Simulation summary

DFT (PBEsol) run on AgRh [P4/mmm, #123] (remark: doubtful: the cell and its end members may not have kept one structure) finished: energy of mixing from Rh and Ag in the Fm-3m structure = 342.8 meV/atom